First-principles data

We ran r2SCAN+rVV10 on Hf0.75Zr0.25O2:Ca (Pca2₁, 3.12% cation-site substitution, 1.56% of O sites vacant for charge balance) (zero stress, one Hf23Zr8CaO63 special quasirandom structure (SQS)) and found that its average AIM (Bader) charge of Ca is 1.58 e, its average AIM (Bader) charge of Hf is 2.73 e, its average AIM (Bader) charge of Zr is 2.68 e and its average AIM (Bader) charge of O is -1.36 e.